- Cs2F6MnV [No. 225], in the Rb2VMnF6 lattice: HSE (remark: without LO-TO splitting) top optical phonon 483 cm-1